Calculated properties

Crystal & Space group & Theory & Heat of formation [eV/atom] \\
\hline
trigonal Al₄GaInP₆ & P3m1 & DFT (PBEsol) & -0.47 \\
Nb2Hf2GeSi & P4mm & DFT (r2SCAN) & -0.35 \\